Simulation summary

At the r²SCAN level, orthorhombic Gd3Co (No. 62) (remark: the magnetic order is undecided) shows a magnetization M of 0.00 μB per atom.

According to HSE, rhombohedral GaNb7O12 (No. 146) has a calculated minimum vertical gap between the valence and conduction bands of 1.73 eV.

According to r²SCAN, Mn2Cu (C2/m) has a largest site-resolved magnetic moment of 3.64 Bohr magnetons, a magnetisation μ0M of 0.00 T, an abs(P(EF)) of 0.00 % and a magnetic energy difference ΔE = E_other − EFM (lowest-energy other order) of -219 meV per magnetic atom.

At the HSE level, cubic Sr2HfSiO6 (No. 225) shows a calculated minimum vertical gap between the valence and conduction bands of 5.99 eV.

According to r²SCAN, monoclinic PdPtSe2 (No. 14) has a modulus of rigidity of 31 GPa and a Young's modulus (Y) of 85 GPa.

According to r²SCAN, monoclinic Sr3RhSn3 (No. 12) has a calculated band gap Eg of 0.00 eV.

At the r²SCAN level, cubic Mg3Co4Al8 (No. 225) shows a density of 4.11 g/cm3, a formation energy ΔEcp relative to the most competing phases of 119 meV/atom, a cohesion energy of 3.75 eV atom⁻¹ and a DOS at the Fermi level of 0.37 per eV per atom.

At the r2SCAN+rVV10 level, orthorhombic Rb3NbTeS3 (No. 62) shows a density of 3.46 g/cm3 and a cohesion energy of 3.98 eV atom⁻¹.

At the r2SCAN+rVV10 level, orthorhombic Mg22SnTe24 (No. 38) shows an E_f of -0.96 eV atom⁻¹.

At the r2SCAN+U level, triclinic Bi8W4Te2O29 (No. 1) shows a magnetization M of 0.00 μB per atom.

According to RPBE, the (112) surface plane of tetragonal YPd4AgHg (No. 119) has a DFT-RPBE adsorption energy E_ads of O of 0.47 eV.

According to r2SCAN+rVV10, orthorhombic Sr3Au2Zn3 (No. 63) has a Wulff shape elongation of 1.09, a flatness of the equilibrium crystal habit of 1.11, a Wulff area fraction of the main facet family of 19 %, a Wulff-shape surface energy Σγ_hkl A_hkl/ΣA_hkl of 0.78 J/m^2, a formation energy ΔEf for a 5 nm crystallite of -0.325 eV atom⁻¹ and a Wadell sphericity of the Wulff polyhedron of 0.95.

At the r2SCAN+rVV10 level, trigonal AgMgSiTe3 (No. 162) shows a density of 5.50 g/cm3 and a cohesion energy of 3.26 eV atom⁻¹.

At the r2SCAN+U level, hexagonal MoO3 (No. 173) shows a magnetization M of 0.00 μB per atom.

At the r²SCAN level, CoCu2Ga7 (P4/mnc) shows an average volume per atom of 14.6 Å3/atom.

According to r²SCAN, Pr2TcO5 (I4/m) has an average volume per atom of 14.6 Å3/atom.